## Ga6AlP3As4 (Imm2)
DFT-r2SCAN results
atomic volume: 21.7 A^3/atom

## ordered LaSc3Sb0.5As3.5 (Imm2, #44)
DFT-r2SCAN results
E_f: -1.52 eV per atom

## Cu9Ni2Au (P4/mmm), on the lattice of Pd9Ni2Au
DFT (LDA) results
N(E) within ~0.4 eV of EF: 0.699 states/eV per atom

## Au-Pd-In compound AuPd4In (Cmmm, #65)
DFT-HSE06 results
remark: doubtful: it relaxed to a cell whose proportions differ from the given one's by over 8%
N(E) within ~0.2 eV of EF: 0.224 states/eV per atom
arithmetic mean of the Voigt and Reuss shear moduli: 37.08 GPa
Young's modulus (Voigt–Reuss–Hill average): 102.8 GPa
Poisson's ratio from the Hill-averaged bulk and shear moduli: 0.387
vL (polycrystal): 3.986 km s⁻¹
speed of sound (shear waves, polycrystal): 1.713 km s⁻¹